Computed values

Li4SrCS (P-6m2) / HSEsol / computed band gap 0.9 eV
ordered Zr0.5Ti0.5S1.5Se0.5 (Cm) / LDA / computed band gap 0.0 eV